| Crystal | Space group | Theory | Remark | Average electron effective mass [m₀] |
|---|---|---|---|---|
| tetragonal LuNbO4 | P-4m2, tetragonal | DFT-PBE | doubtful | 0.61 |
| tetragonal Sr2HfTiO6 | I4/m, tetragonal | PW91 | doubtful | 0.81 |